Computed values

Formula & Symmetry & System & Method & Remark & Result & measured \\
\hline
Ti$_{3}$Ca$_{4}$O$_{10}$ & P2$_{1}$/c & - & DFT-LDA & this method missed its lab check; the Ruddlesden-Popper cell can't hold tilts that may lower it & theoretical band gap 2.48 eV & - \\
P21/c HfO$_{2}$ with 12.5% of the cations replaced by Sc and 12.5% by Ta & - & zero stress, one Hf$_{24}$Sc$_{4}$Ta$_{4}$O$_{64}$ special quasirandom structure (SQS) & GGA-PBEsol & not checked against measurements & theoretical band gap (counting any defect levels) 3.37 eV & - \\
layered hexagonal (held flat) Al0.75Sc0.25N with In on 16.7% of the cation sites & - & stress-free, one quasi-random Al28Sc12In8N48 cell & r2SCAN meta-GGA & the same calculation in HSE06 missed its lab check & theoretical band gap (counting any defect levels) 2.45 eV & - \\
ScPrO$_{3}$ & Pnma & - & HSE06 on r2SCAN+rVV10 geometries & 4f levels left out & theoretical band gap 6.09 eV & band gap 4.74 eV \\
polar o-HfO$_{2}$ with 3.12% of the cations replaced by Ba and 1.56% of the O sites left vacant as compensation & - & +3% biaxial strain relative to the polar phase's (001) plane, lowest-energy orientation for this phase, one Hf$_{31}$BaO$_{63}$ SQS cell & HSE06 on r2SCAN+rVV10 geometries & not checked against measurements & theoretical band gap (counting any defect levels) 5.62 eV & - \\
cation-codoped polar orthorhombic ZrO$_{2}$ containing Al (6.25% of cation sites) and Ta (6.25% of cation sites) & - & cell relaxed to zero stress, single Zr$_{28}$Al$_{2}$Ta$_{2}$O$_{64}$ SQS, all units switched together through Pbcm, oxygen penetrating the cation planes & HSE06 on r2SCAN+rVV10 geometries & - & theoretical band gap (at the transition state) 5.14 eV & - \\
wz-GaN with a cation-site Nd concentration of 4.17% & - & zero stress, one Ga$_{46}$Nd$_{2}$N$_{48}$ special quasirandom structure (SQS) & GGA-PBEsol & the same calculation in HSE06 missed its lab check; 4f levels left out & theoretical band gap (counting any defect levels) 1.87 eV & - \\
Pca2_1 HfO$_{2}$ with 12.5 cat.% Y filling consecutive cation layers one by one along the a axis and compensating V_O on 3.12% of O sites & - & no applied stress, Hf$_{28}$Y$_{4}$O$_{62}$ supercell, polarity inversion in 32 f.u. via the lowest-energy unconstrained route found & HSE06 on r2SCAN+rVV10 geometries & - & theoretical band gap (at the transition state) 5.65 eV & - \\
perovskite CaTiO3 with 2 Sc for Ti and 1 O vacancy in 8 formula units & - & lowest arrangement found, stress-free, space group P1 & r2SCAN+rVV10 & not checked against measurements & theoretical band gap 3.36 eV & - \\
polar orthorhombic (Pca21) ZrO$_{2}$ with Ti on 6.25% of the cation sites & - & +3% biaxial strain relative to the polar phase's (001) plane, lowest-energy orientation for this phase, one Zr$_{30}$Ti$_{2}$O$_{64}$ SQS cell & GGA-PBEsol & not checked against measurements & theoretical band gap (counting any defect levels) 3.14 eV & - \\
GaN:Er (8.33 cat%), layered hexagonal structure with the layers fixed flat & - & zero stress, one Ga$_{44}$Er$_{4}$N$_{48}$ special quasirandom structure (SQS) & r2SCAN+rVV10 & the same calculation in HSE06 missed its lab check; 4f levels left out & theoretical band gap (counting any defect levels) 1.77 eV & - \\
polar o-HfO$_{2}$ with 18.8% of the cations replaced by Sb and 4.69% of the O sites left vacant as compensation & - & fully relaxed, one Hf$_{26}$Sb$_{6}$O$_{61}$ SQS, lowest unconstrained polarization switching pathway found for 32 f.u. & HSE06 on r2SCAN+rVV10 geometries & - & theoretical band gap (at the transition state) 3.57 eV & - \\
Sc-doped monoclinic Hf$_{0.5}$Zr$_{0.5}$O$_{2}$ (P21/c) with Sc on 6.25% of cation sites and charge-compensating vacancies on 1.56% of O sites & - & -2% biaxial strain relative to the polar phase's (001) plane, lowest-energy orientation for this phase, one Hf$_{15}$Zr$_{15}$Sc$_{2}$O$_{63}$ SQS cell & HSE06 on r2SCAN+rVV10 geometries & not checked against measurements & theoretical band gap (counting any defect levels) 5.18 eV & - \\
parallel-stacked ZrSe$_{2}$ (top)/GaSe (bottom) bilayer in the AbbA BcA configuration & - & sites labeled bottom to top, uppercase for anions and lowercase for cations, strained to the same lattice parameter & r2SCAN+rVV10 & not checked against measurements & theoretical band gap 0.76 eV & - \\
180° DW on (010) in o-HfO$_{2}$ (Pca21) & - & tetragonal pattern retained, polar layers in registry, +2% biaxial strain perpendicular to the polar axis & r2SCAN+rVV10 & not checked against measurements & theoretical band gap (of a single domain, on the supercell's k-mesh) 4.98 eV; theoretical band gap (with the walls, on the supercell's k-mesh) 4.94 eV; VBM energy measured from the VBM of a single domain 0.03 eV; conduction-band edge shift relative to a single domain 0.00 eV & - \\
cation-codoped polar orthorhombic ZrO$_{2}$ containing Gd (6.25% of cation sites) and Ta (6.25% of cation sites) & - & fully relaxed, one Zr$_{28}$Gd$_{2}$Ta$_{2}$O$_{64}$ SQS, lowest unconstrained polarization switching pathway found for 32 f.u. & HSE06 on r2SCAN+rVV10 geometries & 4f levels left out & theoretical band gap (at the transition state) 5.43 eV & - \\
5-layer stack of WS2 in AbA CaC AbA BaB AbA stacking & - & sites labeled bottom to top, uppercase for anions and lowercase for cations & HSE06 on r2SCAN+rVV10 geometries & not checked against measurements & theoretical band gap 1.69 eV & - \\
180° DW on (010) in o-ZrO$_{2}$ (Pca21) & - & -1% biaxial strain across the polar axis, wall with polar layers in register and the tetragonal pattern reversed (locally Pbca) & r2SCAN+rVV10 & not checked against measurements & theoretical band gap (of a single domain, on the supercell's k-mesh) 4.40 eV; theoretical band gap (with the walls, on the supercell's k-mesh) 4.36 eV; VBM energy measured from the VBM of a single domain -0.01 eV; conduction-band edge shift relative to a single domain -0.04 eV & - \\
polar orthorhombic (Pca21) ZrO$_{2}$ with Ge on 6.25% of the cation sites & - & (111) film, +1% epitaxial strain, one Zr$_{30}$Ge$_{2}$O$_{64}$ SQS supercell & r2SCAN meta-GGA & not checked against measurements & theoretical band gap (counting any defect levels) 4.36 eV & - \\
wurtzite AlN co-doped with Ca (16.7% of cation sites) and Zr (16.7% of cation sites) & - & (0001) film, -3% epitaxial strain, one Al$_{32}$Ca$_{8}$Zr$_{8}$N$_{48}$ SQS supercell & r2SCAN meta-GGA & the same calculation in HSE06 missed its lab check & theoretical band gap (counting any defect levels) 1.97 eV & - \\
oxygen-deficient Mg-doped rutile TiO$_{2}$ (1 Ti-site Mg and 1 O vacancy in 8 f.u.) & - & (110) epilayer, -2% biaxial strain, most stable atomic arrangement identified, sp. gr. Cm & DD-PBE0 on r2SCAN+rVV10 geometries & not checked against measurements; for one orientation of the dopants & theoretical band gap 3.80 eV & - \\
wz-GaN with a cation-site In concentration of 16.7% & - & (0001) film, +2% epitaxial strain, one Ga$_{40}$In$_{8}$N$_{48}$ SQS supercell & r2SCAN meta-GGA & the same calculation in HSE06 missed its lab check & theoretical band gap (counting any defect levels) 1.59 eV & - \\
Pca2₁ ZrO$_{2}$ with 6.25% Sc on cation sites and 3.12% F on anion sites & - & cell relaxed to zero stress, single Zr$_{30}$Sc$_{2}$O$_{62}$F$_{2}$ SQS, all units switched together through Pbcm, oxygen penetrating the cation planes & HSE06 on r2SCAN+rVV10 geometries & - & theoretical band gap (at the transition state) 5.54 eV & - \\
Al-doped monoclinic Hf$_{0.5}$Zr$_{0.5}$O$_{2}$ (P21/c) with Al on 6.25% of cation sites and charge-compensating vacancies on 1.56% of O sites & - & +2% biaxial strain relative to the polar phase's (111) plane, lowest-energy orientation for this phase, one Hf$_{15}$Zr$_{15}$Al$_{2}$O$_{63}$ SQS cell & HSE06 on r2SCAN+rVV10 geometries & not checked against measurements & theoretical band gap (counting any defect levels) 5.45 eV & - \\